According to r²SCAN, Ga4La [Imma, #74] has a plasma frequency of 4.64 eV, an rms electron group velocity at EF of 6.56 ×10⁵ m/s, a resistivity–mean free path product (ρλ) of 16.2 ×10⁻¹⁶ Ω m², a minimum plasma energy ħω_p of 4.18 eV, a highest plasma frequency ωp in any direction of 5.32 eV and a ρλ along the most favorable axis of 13.3 ×10⁻¹⁶ Ω m².
At the r²SCAN level, Au2CaMgSb2 [Pm, #6] shows an average net Bader charge per Ca atom of 1.41 e, an average net Bader charge per Mg atom of 1.64 e, an average net Bader charge per Au atom of -1.21 e and an average net Bader charge per Sb atom of -0.32 e.